Relaxed structures from a DFT study of SiH3CH3 adsorbed on Si-terminated tetragonal MoSi2(112) precovered with 12.1 O per nm²

They can include metastable forms and reference structures, such as a clean host or a free molecule. Learned potentials proposed many of the starting structures, and made any amorphous part.

A slab (CH6Mo24O15Si61), relaxed in rev-vdW-DF2 with the first 48 atoms held:
107
Lattice="12.8556 0 0 -3.222 9.6417 0 0 0 27.5" pbc="T T F"
Si 3.178 3.18 6
Si 9.606 3.18 6
Si -0.039 6.394 6
Si 6.389 6.394 6
Si 3.172 9.608 6
Si 9.6 9.608 6
Si 5.609 2.397 6.673
Si 12.036 2.397 6.673
Si 2.392 5.611 6.673
Si 8.82 5.611 6.673
Si -0.825 8.825 6.673
Si 5.603 8.825 6.673
Mo 1.581 1.583 7.321
Mo 8.009 1.583 7.321
Mo 4.793 4.797 7.321
Mo 11.22 4.797 7.321
Mo 1.576 8.011 7.321
Mo 8.004 8.011 7.321
Si 3.982 0.769 7.968
Si 10.41 0.769 7.968
Si 0.765 3.983 7.968
Si 7.193 3.983 7.968
Si 3.977 7.197 7.968
Si 10.404 7.197 7.968
Si 3.196 3.199 8.641
Si 9.624 3.199 8.641
Si -0.02 6.413 8.641
Si 6.407 6.413 8.641
Si 3.191 9.627 8.641
Si 9.619 9.627 8.641
Mo 5.597 2.385 9.289
Mo 12.024 2.385 9.289
Mo 2.38 5.599 9.289
Mo 8.808 5.599 9.289
Mo -0.836 8.813 9.289
Mo 5.591 8.813 9.289
Si 1.57 1.571 9.937
Si 7.997 1.571 9.937
Si 4.781 4.785 9.937
Si 11.209 4.785 9.937
Si 1.564 7.999 9.937
Si 7.992 7.999 9.937
Si 4 0.787 10.609
Si 10.428 0.787 10.609
Si 0.784 4.001 10.609
Si 7.212 4.001 10.609
Si 3.995 7.215 10.609
Si 10.423 7.215 10.609
Mo 3.197 3.198 11.185
Mo 9.61 3.18 11.218
Mo -0.021 6.422 11.195
Mo 6.391 6.413 11.189
Mo 9.611 9.623 11.218
Mo 3.192 9.62 11.255
Si 5.586 8.801 11.941
Si 5.573 2.437 11.993
Si 12.016 2.378 12.023
Si 2.422 5.564 11.981
Si 8.777 5.613 11.996
Si -0.816 8.807 12.138
Si 1.692 1.677 12.521
Si -1.538 4.864 12.495
Si 4.869 4.909 12.528
Si 8.101 8.042 12.531
Si 1.629 8.094 12.545
Si 8.092 1.623 12.584
Mo 0.824 3.99 13.108
Mo 7.201 4.015 13.112
Mo 10.409 7.173 13.119
Mo 10.429 0.718 13.212
Mo 4.053 0.816 13.198
Mo 3.944 7.249 13.213
Si 6.249 0.611 14.305
Si 5.755 8.712 14.439
Si 2.212 5.826 14.548
Si -2.772 9.064 14.541
Si 10.101 2.703 14.601
O 12.307 0.778 14.654
O 9.108 4.03 14.736
O 0.508 5.545 14.689
O 3.959 2.647 14.849
O 4.051 8.973 14.774
Si -0.012 2.441 14.937
O 5.665 7.056 14.882
Si 5.621 3.197 14.959
Si 2.417 3.367 15.018
Si 6.611 5.614 15.017
Si 9.494 5.742 15.018
Si -0.859 6.542 14.994
Si -0.076 9.233 15.177
O 6.329 1.762 15.536
O 11.397 2.975 15.602
O -1.649 9.54 15.649
O 2.792 4.822 15.762
O 8.033 6.117 15.753
O 0.103 7.7 15.772
O 1.308 2.532 15.987
O 5.773 4.508 16.003
O 10.859 5.809 16.017
H 3.871 0.455 16.555
H 4.595 2.976 18.045
Si 3.909 0.582 18.108
H 2.819 2.799 18.179
H 1.996 9.595 18.433
C 3.786 2.394 18.509
H -0.452 9.403 18.591
H 3.858 2.523 19.6

A slab (CH6Mo24O15Si61), relaxed in rev-vdW-DF2 with the first 48 atoms held:
107
Lattice="12.8556 0 0 -3.222 9.6417 0 0 0 27.5" pbc="T T F"
Si 3.178 3.18 6
Si 9.606 3.18 6
Si -0.039 6.394 6
Si 6.389 6.394 6
Si 3.172 9.608 6
Si 9.6 9.608 6
Si 5.609 2.397 6.673
Si 12.036 2.397 6.673
Si 2.392 5.611 6.673
Si 8.82 5.611 6.673
Si -0.825 8.825 6.673
Si 5.603 8.825 6.673
Mo 1.581 1.583 7.321
Mo 8.009 1.583 7.321
Mo 4.793 4.797 7.321
Mo 11.22 4.797 7.321
Mo 1.576 8.011 7.321
Mo 8.004 8.011 7.321
Si 3.982 0.769 7.968
Si 10.41 0.769 7.968
Si 0.765 3.983 7.968
Si 7.193 3.983 7.968
Si 3.977 7.197 7.968
Si 10.404 7.197 7.968
Si 3.196 3.199 8.641
Si 9.624 3.199 8.641
Si -0.02 6.413 8.641
Si 6.407 6.413 8.641
Si 3.191 9.627 8.641
Si 9.619 9.627 8.641
Mo 5.597 2.385 9.289
Mo 12.024 2.385 9.289
Mo 2.38 5.599 9.289
Mo 8.808 5.599 9.289
Mo -0.836 8.813 9.289
Mo 5.591 8.813 9.289
Si 1.57 1.571 9.937
Si 7.997 1.571 9.937
Si 4.781 4.785 9.937
Si 11.209 4.785 9.937
Si 1.564 7.999 9.937
Si 7.992 7.999 9.937
Si 4 0.787 10.609
Si 10.428 0.787 10.609
Si 0.784 4.001 10.609
Si 7.212 4.001 10.609
Si 3.995 7.215 10.609
Si 10.423 7.215 10.609
Mo 3.197 3.198 11.185
Mo 9.61 3.18 11.219
Mo -0.021 6.421 11.195
Mo 6.391 6.414 11.189
Mo 9.612 9.623 11.219
Mo 3.192 9.62 11.253
Si 5.585 8.802 11.94
Si 5.573 2.439 11.992
Si 12.016 2.379 12.023
Si 2.422 5.563 11.982
Si 8.775 5.612 11.996
Si -0.814 8.805 12.135
Si 1.692 1.677 12.522
Si -1.537 4.862 12.496
Si 4.87 4.909 12.53
Si 8.099 8.042 12.53
Si 1.631 8.094 12.545
Si 8.091 1.623 12.583
Mo 0.823 3.99 13.111
Mo 7.2 4.014 13.114
Mo 10.408 7.171 13.117
Mo 10.429 0.719 13.211
Mo 4.056 0.817 13.195
Mo 3.945 7.25 13.212
Si 6.254 0.621 14.301
Si 5.754 8.716 14.438
Si 2.212 5.826 14.549
Si -2.777 9.069 14.524
Si 10.099 2.705 14.601
O 12.3 0.78 14.655
O 9.106 4.031 14.737
O 0.507 5.55 14.689
O 4.051 8.979 14.771
Si -0.013 2.443 14.938
O 3.955 2.65 14.851
O 5.664 7.06 14.88
Si 5.615 3.201 14.97
Si 2.414 3.368 15.03
Si 6.609 5.618 15.016
Si 9.492 5.744 15.017
Si -0.862 6.543 14.994
Si -0.075 9.231 15.167
O 6.328 1.767 15.537
O 11.395 2.976 15.603
O -1.65 9.547 15.627
O 2.788 4.825 15.767
O 8.032 6.122 15.751
O 0.092 7.704 15.781
O 1.304 2.529 15.993
O 5.77 4.518 16.003
O 10.855 5.815 16.019
H 3.861 0.448 16.553
Si 3.805 0.691 18.091
H 4.009 2.162 18.179
H 1.358 0.661 18.309
H -1.187 8.661 18.511
H 1.776 9.58 18.564
C 2.181 0.082 18.751
H 2.153 0.201 19.845

A slab (CH6Mo24O15Si61), relaxed in rev-vdW-DF2 with the first 48 atoms held:
107
Lattice="12.8556 0 0 -3.222 9.6417 0 0 0 27.5" pbc="T T F"
Si 3.178 3.18 6
Si 9.606 3.18 6
Si -0.039 6.394 6
Si 6.389 6.394 6
Si 3.172 9.608 6
Si 9.6 9.608 6
Si 5.609 2.397 6.673
Si 12.036 2.397 6.673
Si 2.392 5.611 6.673
Si 8.82 5.611 6.673
Si -0.825 8.825 6.673
Si 5.603 8.825 6.673
Mo 1.581 1.583 7.321
Mo 8.009 1.583 7.321
Mo 4.793 4.797 7.321
Mo 11.22 4.797 7.321
Mo 1.576 8.011 7.321
Mo 8.004 8.011 7.321
Si 3.982 0.769 7.968
Si 10.41 0.769 7.968
Si 0.765 3.983 7.968
Si 7.193 3.983 7.968
Si 3.977 7.197 7.968
Si 10.404 7.197 7.968
Si 3.196 3.199 8.641
Si 9.624 3.199 8.641
Si -0.02 6.413 8.641
Si 6.407 6.413 8.641
Si 3.191 9.627 8.641
Si 9.619 9.627 8.641
Mo 5.597 2.385 9.289
Mo 12.024 2.385 9.289
Mo 2.38 5.599 9.289
Mo 8.808 5.599 9.289
Mo -0.836 8.813 9.289
Mo 5.591 8.813 9.289
Si 1.57 1.571 9.937
Si 7.997 1.571 9.937
Si 4.781 4.785 9.937
Si 11.209 4.785 9.937
Si 1.564 7.999 9.937
Si 7.992 7.999 9.937
Si 4 0.787 10.609
Si 10.428 0.787 10.609
Si 0.784 4.001 10.609
Si 7.212 4.001 10.609
Si 3.995 7.215 10.609
Si 10.423 7.215 10.609
Mo 3.197 3.198 11.185
Mo 9.61 3.18 11.219
Mo -0.02 6.421 11.196
Mo 6.391 6.414 11.189
Mo 9.612 9.623 11.219
Mo 3.192 9.62 11.253
Si 5.585 8.802 11.94
Si 5.573 2.439 11.992
Si 12.016 2.379 12.023
Si 2.422 5.563 11.982
Si 8.775 5.612 11.996
Si -0.814 8.806 12.135
Si 1.692 1.677 12.522
Si -1.537 4.862 12.495
Si 4.87 4.909 12.53
Si 8.099 8.042 12.53
Si 1.631 8.094 12.545
Si 8.091 1.623 12.584
Mo 0.823 3.99 13.111
Mo 7.2 4.014 13.114
Mo 10.408 7.171 13.117
Mo 10.429 0.719 13.211
Mo 4.056 0.817 13.195
Mo 3.944 7.25 13.212
Si 6.255 0.622 14.301
Si 5.754 8.716 14.438
Si 2.212 5.825 14.549
Si -2.777 9.069 14.524
Si 10.099 2.705 14.601
O 12.3 0.78 14.655
O 9.106 4.032 14.736
O 0.506 5.549 14.689
O 4.051 8.979 14.771
Si -0.014 2.443 14.938
O 3.955 2.65 14.852
O 5.664 7.06 14.88
Si 5.615 3.201 14.97
Si 2.414 3.368 15.031
Si 6.609 5.618 15.016
Si 9.491 5.744 15.017
Si -0.862 6.543 14.993
Si -0.074 9.231 15.166
O 6.328 1.768 15.537
O 11.394 2.976 15.603
O -1.649 9.547 15.627
O 2.788 4.825 15.767
O 8.032 6.122 15.751
O 0.091 7.703 15.78
O 1.303 2.529 15.994
O 5.769 4.518 16.003
O 10.855 5.815 16.019
H 3.863 0.445 16.552
Si 3.809 0.666 18.094
H 3.98 2.14 18.201
H 1.363 0.576 18.327
H -1.141 8.59 18.5
H 1.798 9.575 18.55
C 2.203 0.011 18.755
H 2.18 0.113 19.85

A slab (CH6Mo24O15Si61), relaxed in rev-vdW-DF2 with the first 48 atoms held:
107
Lattice="12.8556 0 0 -3.222 9.6417 0 0 0 27.5" pbc="T T F"
Si 3.178 3.18 6
Si 9.606 3.18 6
Si -0.039 6.394 6
Si 6.389 6.394 6
Si 3.172 9.608 6
Si 9.6 9.608 6
Si 5.609 2.397 6.673
Si 12.036 2.397 6.673
Si 2.392 5.611 6.673
Si 8.82 5.611 6.673
Si -0.825 8.825 6.673
Si 5.603 8.825 6.673
Mo 1.581 1.583 7.321
Mo 8.009 1.583 7.321
Mo 4.793 4.797 7.321
Mo 11.22 4.797 7.321
Mo 1.576 8.011 7.321
Mo 8.004 8.011 7.321
Si 3.982 0.769 7.968
Si 10.41 0.769 7.968
Si 0.765 3.983 7.968
Si 7.193 3.983 7.968
Si 3.977 7.197 7.968
Si 10.404 7.197 7.968
Si 3.196 3.199 8.641
Si 9.624 3.199 8.641
Si -0.02 6.413 8.641
Si 6.407 6.413 8.641
Si 3.191 9.627 8.641
Si 9.619 9.627 8.641
Mo 5.597 2.385 9.289
Mo 12.024 2.385 9.289
Mo 2.38 5.599 9.289
Mo 8.808 5.599 9.289
Mo -0.836 8.813 9.289
Mo 5.591 8.813 9.289
Si 1.57 1.571 9.937
Si 7.997 1.571 9.937
Si 4.781 4.785 9.937
Si 11.209 4.785 9.937
Si 1.564 7.999 9.937
Si 7.992 7.999 9.937
Si 4 0.787 10.609
Si 10.428 0.787 10.609
Si 0.784 4.001 10.609
Si 7.212 4.001 10.609
Si 3.995 7.215 10.609
Si 10.423 7.215 10.609
Mo 3.197 3.199 11.184
Mo 9.61 3.179 11.221
Mo -0.021 6.422 11.196
Mo 6.391 6.414 11.189
Mo 9.611 9.623 11.217
Mo 3.192 9.62 11.253
Si 5.588 8.801 11.938
Si 5.569 2.442 11.99
Si 12.018 2.378 12.023
Si 2.423 5.564 11.98
Si 8.775 5.612 11.998
Si -0.816 8.809 12.137
Si 1.693 1.678 12.522
Si -1.537 4.863 12.495
Si 4.87 4.909 12.53
Si 8.101 8.041 12.531
Si 1.63 8.097 12.548
Si 8.094 1.619 12.588
Mo 0.825 3.99 13.109
Mo 7.2 4.012 13.116
Mo 10.409 7.173 13.118
Mo 10.433 0.717 13.21
Mo 4.056 0.82 13.193
Mo 3.945 7.252 13.211
Si 6.276 0.641 14.272
Si 5.757 8.715 14.434
Si 2.212 5.823 14.54
Si -2.768 9.066 14.541
Si 10.1 2.704 14.597
O 12.308 0.778 14.655
O 9.106 4.03 14.734
O 0.506 5.545 14.686
O 4.055 8.984 14.766
Si -0.012 2.441 14.939
O 3.956 2.652 14.86
O 5.664 7.06 14.882
Si 5.614 3.2 14.976
Si 2.416 3.371 15.037
Si 6.609 5.618 15.017
Si 9.493 5.742 15.017
Si -0.86 6.54 14.991
Si -0.069 9.233 15.17
O 6.332 1.766 15.536
O 11.395 2.976 15.598
O -1.641 9.545 15.642
O 2.788 4.833 15.768
O 8.033 6.12 15.75
O 0.102 7.699 15.771
O 1.302 2.536 15.992
O 5.771 4.518 16.006
O 10.858 5.809 16.015
H 3.867 0.439 16.566
H 3.353 9.19 17.472
H 2.299 7.749 17.6
C 2.535 8.728 18.041
Si 4.259 0.188 18.052
H 4.511 1.575 18.528
H -0.174 9.235 18.671
H 2.883 8.564 19.073

A slab (CH6Mo24O15Si61), relaxed in rev-vdW-DF2 with the first 48 atoms held:
107
Lattice="12.8556 0 0 -3.222 9.6417 0 0 0 27.5" pbc="T T F"
Si 3.178 3.18 6
Si 9.606 3.18 6
Si -0.039 6.394 6
Si 6.389 6.394 6
Si 3.172 9.608 6
Si 9.6 9.608 6
Si 5.609 2.397 6.673
Si 12.036 2.397 6.673
Si 2.392 5.611 6.673
Si 8.82 5.611 6.673
Si -0.825 8.825 6.673
Si 5.603 8.825 6.673
Mo 1.581 1.583 7.321
Mo 8.009 1.583 7.321
Mo 4.793 4.797 7.321
Mo 11.22 4.797 7.321
Mo 1.576 8.011 7.321
Mo 8.004 8.011 7.321
Si 3.982 0.769 7.968
Si 10.41 0.769 7.968
Si 0.765 3.983 7.968
Si 7.193 3.983 7.968
Si 3.977 7.197 7.968
Si 10.404 7.197 7.968
Si 3.196 3.199 8.641
Si 9.624 3.199 8.641
Si -0.02 6.413 8.641
Si 6.407 6.413 8.641
Si 3.191 9.627 8.641
Si 9.619 9.627 8.641
Mo 5.597 2.385 9.289
Mo 12.024 2.385 9.289
Mo 2.38 5.599 9.289
Mo 8.808 5.599 9.289
Mo -0.836 8.813 9.289
Mo 5.591 8.813 9.289
Si 1.57 1.571 9.937
Si 7.997 1.571 9.937
Si 4.781 4.785 9.937
Si 11.209 4.785 9.937
Si 1.564 7.999 9.937
Si 7.992 7.999 9.937
Si 4 0.787 10.609
Si 10.428 0.787 10.609
Si 0.784 4.001 10.609
Si 7.212 4.001 10.609
Si 3.995 7.215 10.609
Si 10.423 7.215 10.609
Mo 3.198 3.196 11.185
Mo 9.611 3.181 11.219
Mo -0.022 6.423 11.196
Mo 6.391 6.414 11.188
Mo 9.613 9.622 11.22
Mo 3.191 9.622 11.253
Si 5.584 8.801 11.941
Si 5.574 2.441 11.989
Si 12.016 2.377 12.024
Si 2.422 5.562 11.985
Si 8.776 5.613 11.994
Si -0.818 8.807 12.133
Si 1.691 1.677 12.523
Si -1.537 4.863 12.495
Si 4.869 4.91 12.53
Si 8.097 8.042 12.529
Si 1.632 8.092 12.543
Si 8.091 1.624 12.577
Mo 0.823 3.986 13.108
Mo 7.199 4.017 13.112
Mo 10.407 7.173 13.121
Mo 10.425 0.72 13.209
Mo 4.056 0.818 13.203
Mo 3.943 7.251 13.212
Si 6.255 0.627 14.303
Si 5.751 8.722 14.442
Si -2.804 9.062 14.544
Si 10.087 2.704 14.599
Si 2.21 5.822 14.553
O 12.286 0.78 14.659
O 9.092 4.03 14.73
O 0.504 5.531 14.689
O 4.05 8.983 14.769
Si -0.022 2.442 14.939
O 3.956 2.652 14.852
O 5.659 7.066 14.875
Si 5.608 3.212 14.97
Si 2.412 3.362 15.037
Si 6.604 5.626 15.014
Si 9.484 5.739 15.017
Si -0.869 6.516 14.993
Si -0.13 9.173 15.075
O 6.346 1.786 15.521
O 11.384 2.983 15.593
O -1.656 9.54 15.63
O 8.027 6.127 15.745
O 2.788 4.822 15.767
O 0.093 7.689 15.752
O 1.291 2.532 15.989
O 5.762 4.53 15.996
O 10.848 5.794 16.015
H 4.233 0.662 16.73
C 3.868 0.603 17.778
H 2.895 1.111 17.834
H 0.517 9.19 18.057
H 5.338 2.87 18.409
H 6.487 0.743 18.685
Si 5.182 1.45 18.835
H 4.766 1.408 20.267

A slab (Mo24O15Si60), relaxed in rev-vdW-DF2 with the first 48 atoms held:
99
Lattice="12.8556 0 0 -3.222 9.6417 0 0 0 27.5" pbc="T T F"
Si 3.178 3.18 6
Si 9.606 3.18 6
Si -0.039 6.394 6
Si 6.389 6.394 6
Si 3.172 9.608 6
Si 9.6 9.608 6
Si 5.609 2.397 6.673
Si 12.036 2.397 6.673
Si 2.392 5.611 6.673
Si 8.82 5.611 6.673
Si -0.825 8.825 6.673
Si 5.603 8.825 6.673
Mo 1.581 1.583 7.321
Mo 8.009 1.583 7.321
Mo 4.793 4.797 7.321
Mo 11.22 4.797 7.321
Mo 1.576 8.011 7.321
Mo 8.004 8.011 7.321
Si 3.982 0.769 7.968
Si 10.41 0.769 7.968
Si 0.765 3.983 7.968
Si 7.193 3.983 7.968
Si 3.977 7.197 7.968
Si 10.404 7.197 7.968
Si 3.196 3.199 8.641
Si 9.624 3.199 8.641
Si -0.02 6.413 8.641
Si 6.407 6.413 8.641
Si 3.191 9.627 8.641
Si 9.619 9.627 8.641
Mo 5.597 2.385 9.289
Mo 12.024 2.385 9.289
Mo 2.38 5.599 9.289
Mo 8.808 5.599 9.289
Mo -0.836 8.813 9.289
Mo 5.591 8.813 9.289
Si 1.57 1.571 9.937
Si 7.997 1.571 9.937
Si 4.781 4.785 9.937
Si 11.209 4.785 9.937
Si 1.564 7.999 9.937
Si 7.992 7.999 9.937
Si 4 0.787 10.609
Si 10.428 0.787 10.609
Si 0.784 4.001 10.609
Si 7.212 4.001 10.609
Si 3.995 7.215 10.609
Si 10.423 7.215 10.609
Mo 3.199 3.193 11.187
Mo 9.613 3.187 11.214
Mo -0.022 6.423 11.194
Mo 6.39 6.415 11.19
Mo 3.189 9.621 11.244
Mo 9.614 9.622 11.223
Si 5.572 8.805 11.945
Si 5.587 2.431 12
Si 12.012 2.376 12.025
Si 2.42 5.558 11.985
Si 8.779 5.616 11.996
Si -0.819 8.804 12.118
Si 1.688 1.675 12.524
Si -1.538 4.866 12.495
Si 4.867 4.909 12.53
Si 8.093 8.045 12.528
Si 1.634 8.085 12.528
Si 8.086 1.64 12.555
Mo 0.821 3.983 13.108
Mo 7.194 4.024 13.112
Mo 10.409 7.182 13.13
Mo 10.409 0.725 13.211
Mo 4.051 0.807 13.204
Mo 3.939 7.247 13.214
Si 6.156 0.559 14.422
Si 5.738 8.719 14.441
Si 10.073 2.711 14.596
Si 2.207 5.809 14.553
Si -2.851 9.064 14.552
O 12.251 0.786 14.668
O 9.078 4.036 14.727
O 0.5 5.523 14.697
O 4.032 8.972 14.786
Si -0.036 2.446 14.94
O 3.952 2.644 14.852
O 5.65 7.064 14.88
Si 5.606 3.203 14.974
Si 2.408 3.351 15.043
Si 6.596 5.624 15.018
Si 9.475 5.742 15.019
Si -0.873 6.5 15.004
Si -0.215 9.111 14.959
O 6.332 1.774 15.548
O 11.371 2.997 15.585
O -1.681 9.544 15.618
O 8.019 6.132 15.746
O 0.08 7.693 15.745
O 2.788 4.812 15.766
O 1.276 2.532 15.987
O 5.761 4.521 15.999
O 10.837 5.788 16.021
